Simulation summary

Q: What does revTPSS give for Ti4Rh4AsP3 (P-43m, cubic)?
A: The photon energy at which the absorption coefficient reaches 10 μm⁻¹ is 2.047 eV, the reflectance (589 nm) is 54.81 %, the refractive index n (λ = 589 nm) is 6.612, the absorption index k at 589 nm is 0.764, the refractive index n (λ = 193 nm) is 1.764 and the absorption index k at 193 nm is 2.460.

Q: What does TASK give for YBO3 (R-3c, rhombohedral)?
A: The photon energy at which the absorption coefficient reaches 10 μm⁻¹ is 7.950 eV, the reflectance (589 nm) is 6.415 %, the refractive index n (λ = 589 nm) is 1.678, the absorption index k at 589 nm is 0.000, the refractive index n (λ = 193 nm) is 1.884 and the absorption index k at 193 nm is 0.000.

Task: estimate the r2SCAN result for Zn4HfGeO8 (C2/m, monoclinic).
Answer: photon energy at which the absorption coefficient reaches 10 μm⁻¹ 4.574 eV, reflectance (589 nm) 12.13 %, refractive index n (λ = 589 nm) 2.069, absorption index k at 589 nm 0.000, refractive index n (λ = 193 nm) 2.355 and absorption index k at 193 nm 0.750

Task: estimate the DD-r²SCANH result for Rb2AgLuF6 (Fm-3m, cubic).
Answer: photon energy at which the absorption coefficient reaches 10 μm⁻¹ 10.41 eV, reflectance (589 nm) 2.794 %, refractive index n (λ = 589 nm) 1.401, absorption index k at 589 nm 0.000, refractive index n (λ = 193 nm) 1.453 and absorption index k at 193 nm 0.000